Compound & Space group & System & Theory & Remark & Transverse orbital magnetoresistance Δρ/ρ at Bλ = 100 T nm (averaged over three axes) [%] & Transverse orbital magnetoresistance Δρ/ρ at Bλ = 1000 T nm (averaged over three axes) [%] & Longitudinal orbital MR ratio [ρ(B) − ρ(0)]/ρ(0) at Bℓ = 100 T nm, three-axis mean [%] & Longitudinal orbital MR ratio [ρ(B) − ρ(0)]/ρ(0) at Bℓ = 1000 T nm, three-axis mean [%] \\
\hline
Ag1 Cu1 O2 & C2/m & r2SCAN structure, axes b < c < a & r2SCAN + Boltzmann transport with a constant mean free path & not checked against measurements; its Fermi surface is small, so slight doping could change this greatly; it has a gap, or nearly one, in some functional, so may be no metal; the lattice has imaginary phonons at 295 K in one or more functionals & 2.1 & 100 & 0.61 & 17 \\
In1 Li2 Mg1 & Fm$\bar{3}$m & r2SCAN structure & r2SCAN + Boltzmann transport with a constant mean free path & not checked against measurements & 0.73 & 28 & 0.38 & 15 \\
B4 V1 Y1 & Pbam & r2SCAN structure, axes c < a < b & HSE06 + Boltzmann transport with a constant mean free path & not checked against measurements & 4.3 & 130 & 2.2 & 28 \\
In1 Ru1 Sc2 & P4/mmm & r2SCAN structure & HSE06 + Boltzmann transport with a constant mean free path & not checked against measurements & 1.1 & 31 & 0.27 & 3.1 \\
MoPt2-type VNi$_{2}$ & - & r2SCAN structure, axes a < b < c & PBEsol + Boltzmann transport with a constant mean free path & not checked against measurements & 0.48 & 17 & 0.36 & 12 \\
Ca1 Ge2 Pd2 & I4/mmm & r2SCAN structure & LAK + Boltzmann transport with a constant mean free path & not checked against measurements & 1.2 & 35 & 0.69 & 17 \\
Cu1 Hf2 Sb3 & P$\bar{4}$m2 & r2SCAN structure & r2SCAN + Boltzmann transport with a constant mean free path & not checked against measurements & 1.3 & 49 & 0.46 & 6.9 \\
Ba1 Ni2 P2 & I4/mmm & r2SCAN structure & HSE06 + Boltzmann transport with a constant mean free path & not checked against measurements & 0.95 & 34 & 0.26 & 11 \\
CaBe2Ge2-type YIr$_{2}$Si$_{2}$ & - & r2SCAN structure & PBEsol + Boltzmann transport with a constant mean free path & not checked against measurements & 1.5 & 43 & 0.51 & 8.7 \\
Al4 Li9 & C2/m & r2SCAN structure, axes b < c < a & PBEsol + Boltzmann transport with a constant mean free path & not checked against measurements & 2.3 & 48 & 0.89 & 16 \\
Pd5Pb3 & C2/c & r2SCAN structure, axes c < b < a & PBEsol + Boltzmann transport with a constant mean free path & not checked against measurements & 6.4 & 140 & 3.7 & 51 \\
Bi2 Ga1 La1 & P6/mmm & r2SCAN structure & r2SCAN + Boltzmann transport with a constant mean free path & not checked against measurements; without dispersion, so weakly bound layers or chains may lie too far apart & 11 & 190 & 6.0 & 65 \\
Cu4 Hf3 Si2 & P$\bar{6}$2m & r2SCAN structure & r2SCAN+SOC + Boltzmann transport with a constant mean free path & not checked against measurements & 2.1 & 56 & 0.72 & 13 \\
Au1 I1 Te2 & Pmma & r2SCAN structure, axes b < c < a & r2SCAN + Boltzmann transport with a constant mean free path & not checked against measurements; without dispersion, so weakly bound layers or chains may lie too far apart; its Fermi surface is small, so slight doping could change this greatly & 3.2 & 180 & 0.27 & 2.3 \\
Mg2 Pd1 Sr1 & Cmcm & r2SCAN structure, axes a < c < b & PBEsol + Boltzmann transport with a constant mean free path & not checked against measurements & 3.6 & 69 & 1.3 & 20 \\
C2 Lu1 Ni1 & Amm2 & r2SCAN structure, axes a < b < c & LAK + Boltzmann transport with a constant mean free path & not checked against measurements; the lattice has imaginary phonons at 295 K in one or more functionals & 0.44 & 19 & 0.18 & 10 \\